First-principles data

According to r²SCAN, Sc₂Ni₂Ga₃ in C2/m, #12 has a plasma frequency of 4.02 eV, a rms Fermi velocity of 3.65 ×10⁵ m/s, a resistivity times mean free path of 12.9 ×10⁻¹⁶ Ω m², a lowest plasma frequency of 2.76 eV, a highest plasma frequency of 4.69 eV and a resistivity times mean free path along best axis of 9.92 ×10⁻¹⁶ Ω m². At the r²SCAN level, Hf₄AuC₂Bi in P6̄m2, #187 shows a plasma frequency of 3.93 eV, a rms Fermi velocity of 4.15 ×10⁵ m/s, a resistivity times mean free path of 15.0 ×10⁻¹⁶ Ω m², a lowest plasma frequency of 3.06 eV, a highest plasma frequency of 4.30 eV and a resistivity times mean free path along best axis of 13.6 ×10⁻¹⁶ Ω m². According to r²SCAN, BaCuSn₂ in Cmmm, #65 has a plasma frequency of 3.91 eV, a rms Fermi velocity of 6.43 ×10⁵ m/s, a resistivity times mean free path of 22.0 ×10⁻¹⁶ Ω m², a lowest plasma frequency of 2.82 eV, a highest plasma frequency of 4.76 eV and a resistivity times mean free path along best axis of 14.9 ×10⁻¹⁶ Ω m². According to r²SCAN, Hf₆In₂Al in P6̄2m, #189 has a plasma frequency of 3.77 eV, a rms Fermi velocity of 4.63 ×10⁵ m/s, a resistivity times mean free path of 16.4 ×10⁻¹⁶ Ω m², a lowest plasma frequency of 1.79 eV, a highest plasma frequency of 6.03 eV and a resistivity times mean free path along best axis of 6.62 ×10⁻¹⁶ Ω m². According to r²SCAN, V₄MoMn in P4/mmm, #123 has a plasma frequency of 4.87 eV, a rms Fermi velocity of 3.64 ×10⁵ m/s, a resistivity times mean free path of 8.55 ×10⁻¹⁶ Ω m², a lowest plasma frequency of 2.67 eV, a highest plasma frequency of 5.66 eV and a resistivity times mean free path along best axis of 6.31 ×10⁻¹⁶ Ω m². According to r²SCAN, Ca₃Ag₄Zn₂ in C2/m, #12 has a plasma frequency of 4.74 eV, a rms Fermi velocity of 6.33 ×10⁵ m/s, a resistivity times mean free path of 15.1 ×10⁻¹⁶ Ω m², a lowest plasma frequency of 3.77 eV, a highest plasma frequency of 5.55 eV and a resistivity times mean free path along best axis of 11.3 ×10⁻¹⁶ Ω m². According to r²SCAN, Pt₅Ag in P4/mmm, #123 has a plasma frequency of 6.00 eV, a rms Fermi velocity of 3.97 ×10⁵ m/s, a resistivity times mean free path of 6.75 ×10⁻¹⁶ Ω m², a lowest plasma frequency of 4.43 eV, a highest plasma frequency of 6.65 eV and a resistivity times mean free path along best axis of 5.47 ×10⁻¹⁶ Ω m². According to r²SCAN+rVV10, 1T-ZrTe2 in P-3m1 has a plasma frequency of 1.67 eV, a rms Fermi velocity of 4.07 ×10⁵ m/s, a resistivity times mean free path of 77.2 ×10⁻¹⁶ Ω m², a lowest plasma frequency of 1.08 eV, a highest plasma frequency of 1.90 eV and a resistivity times mean free path along best axis of 62.5 ×10⁻¹⁶ Ω m². According to r²SCAN, AgSc₆S₄ in Cmcm, #63 has a plasma frequency of 2.64 eV, a rms Fermi velocity of 3.04 ×10⁵ m/s, a resistivity times mean free path of 23.4 ×10⁻¹⁶ Ω m², a lowest plasma frequency of 1.90 eV, a highest plasma frequency of 3.24 eV and a resistivity times mean free path along best axis of 16.4 ×10⁻¹⁶ Ω m². At the r²SCAN level, Co₃Ir₂ in C2/m, #12 shows a plasma frequency of 5.21 eV, a rms Fermi velocity of 3.48 ×10⁵ m/s, a resistivity times mean free path of 7.10 ×10⁻¹⁶ Ω m², a lowest plasma frequency of 4.69 eV, a highest plasma frequency of 5.46 eV and a resistivity times mean free path along best axis of 6.43 ×10⁻¹⁶ Ω m². According to r²SCAN, Sr₄InBi in Pmmn, #59 has a plasma frequency of 0.98 eV, a rms Fermi velocity of 3.85 ×10⁵ m/s, a resistivity times mean free path of 205 ×10⁻¹⁶ Ω m², a lowest plasma frequency of 0.87 eV, a highest plasma frequency of 1.13 eV and a resistivity times mean free path along best axis of 163 ×10⁻¹⁶ Ω m². According to r²SCAN, Sc₄Ru₂RhIn in R3̄m, #166 has a plasma frequency of 4.05 eV, a rms Fermi velocity of 4.23 ×10⁵ m/s, a resistivity times mean free path of 13.6 ×10⁻¹⁶ Ω m², a lowest plasma frequency of 4.02 eV, a highest plasma frequency of 4.06 eV and a resistivity times mean free path along best axis of 13.3 ×10⁻¹⁶ Ω m². At the r²SCAN level, BaSrCuGe2Si in Fmmm shows a plasma frequency of 1.17 eV, a rms Fermi velocity of 2.99 ×10⁵ m/s, a resistivity times mean free path of 115 ×10⁻¹⁶ Ω m², a lowest plasma frequency of 0.98 eV, a highest plasma frequency of 1.42 eV and a resistivity times mean free path along best axis of 83.5 ×10⁻¹⁶ Ω m². According to r²SCAN, LaPdGeP in P4/nmm, #129 has a plasma frequency of 3.75 eV, a rms Fermi velocity of 5.21 ×10⁵ m/s, a resistivity times mean free path of 18.7 ×10⁻¹⁶ Ω m², a lowest plasma frequency of 2.14 eV, a highest plasma frequency of 4.34 eV and a resistivity times mean free path along best axis of 14.0 ×10⁻¹⁶ Ω m². According to r²SCAN, SnVS₂ in R3̄m, #166 has a plasma frequency of 3.67 eV, a rms Fermi velocity of 4.45 ×10⁵ m/s, a resistivity times mean free path of 21.1 ×10⁻¹⁶ Ω m², a lowest plasma frequency of 1.56 eV, a highest plasma frequency of 4.36 eV and a resistivity times mean free path along best axis of 15.9 ×10⁻¹⁶ Ω m². At the r²SCAN level, LiBa3Os2O9 in P63/mmc shows a plasma frequency of 0.59 eV, a rms Fermi velocity of 0.84 ×10⁵ m/s, a resistivity times mean free path of 132 ×10⁻¹⁶ Ω m², a lowest plasma frequency of 0.47 eV, a highest plasma frequency of 0.77 eV and a resistivity times mean free path along best axis of 82.3 ×10⁻¹⁶ Ω m².